At the r2SCAN+rVV10 level, Ag2Se in P212121 shows a ⟨σ_abs⟩/V over the 400–700 nm band for a small sphere in H₂O of 7.9 μm² per μm³.
At the r2SCAN level, PaVO5 in C2/c, #15 shows a formation energy per atom of -3.2 eV/atom.
According to r2SCAN+U, Cu2CoSiO5 in C2/m has a ρ of 4.74 g/cm3 and a signed distance to the hull of all other phases (positive above) of 23 meV atom⁻¹.
At the r2SCAN level, the (001) surface of HfIrZn in Pnma shows an electron work function of 3.8 eV.